Computed values

* SnSe2 (space group P2_1/c): HSE06+D3 mean distance between the tin site and the 4 closest atoms 2.542 angstrom